DFT results

r²SCAN gives H on O's site in wurtzite BeO (P63mc) (remark: this charge state isn't settled) a nearest-neighbour H–Be distance, charge state -3 of 1.35 Å and a H dopant offset from the lattice site at q = -3 of 1.45 Å.